First-principles data

Q: What does GGA-PBEsol give for monoclinic Ag6AsPSe8 (#6)?
A: The aggregate shear-wave velocity VS is 1.327 km/s and the Debye temperature (elastic) is 155.4 K.

Q: What does PET-OMAD-S (machine-learned potential) give for orthorhombic Sc2HfZr3Al6 (#44)?
A: The aggregate shear-wave velocity VS is 3.111 km/s and the Debye temperature (elastic) is 388.2 K.